First-principles data

formula	symmetry	method	formation energy from the elements [eV atom⁻¹]
ScCoRh₂Ga₄	R-3m	DFT (r2SCAN)	-0.56
ZrS₄Cl₆	P-1	r²SCAN+rVV10	-1.08
HgOsCl₅	P-1	r²SCAN+rVV10	-0.65
Sc₂HfPt₃Ge₃	Amm2	DFT (r2SCAN)	-1.04
K2ScHBr6	P-1	r²SCAN+rVV10	-1.60
Rb₄Sc₃USe₈	R-3m	r²SCAN+rVV10	-1.79
YScCuAl	F-43m	DFT (r2SCAN)	-0.31
Tl2InGaBr6	R-3	r²SCAN+rVV10	-0.87
Rb₂CuNiCl₆	I4/mmm	r²SCAN+U	-1.43
Na₃FeS₃	P2₁/c	DFT (r2SCAN)	-1.12
NbIrAl	P-62m	DFT (r2SCAN)	-0.72
C10H10Cl6OZr	P-1	r²SCAN+rVV10	-0.56
CsAgBaCl4	P21/m	r²SCAN+rVV10	-2.11
Zr9Mo4O3	P63/mmc	DFT (r2SCAN)	-1.18
Y₂MgZrO	P4/mmm	DFT (r2SCAN)	-1.20
Y₄Ag₂InAl	R-3m	DFT (r2SCAN)	-0.44
EuV₂PoO₈	I-4m2	DFT (r2SCAN)	-2.42
Zr6FeAu2	P-62m	DFT (r2SCAN)	-0.28
Li2PbSiSe2S2	C2	DFT (r2SCAN)	-1.01
KPu₂Br₈	P-1	r²SCAN+U	-1.79
Sr₂MgIr₄Sb₃	P-4m2	DFT (r2SCAN)	-0.59
NaCa₂OsO₆	P2₁/c	DFT (r2SCAN)	-2.18
SrCoGe₂	Cmcm	DFT (r2SCAN)	-0.38
TiAuIn	P6₃/mmc	DFT (r2SCAN)	-0.34